Crystal  Method  Remark  κAF at 100 K [W m⁻¹ K⁻¹]  κAF at 150 K [W m⁻¹ K⁻¹]  κAF at 200 K [W m⁻¹ K⁻¹]  κAF at 250 K [W m⁻¹ K⁻¹]  κAF at 400 K [W m⁻¹ K⁻¹]  κAF at 500 K [W m⁻¹ K⁻¹]
melt-quenched amorphous 91.9HfO₂-8.1Al₂O₃ (mol%)  r2SCAN+rVV10  a learned potential made the glass; this method failed its lab check; its conductivities tend to be low  0.390  0.546  0.670  0.763  0.916  0.965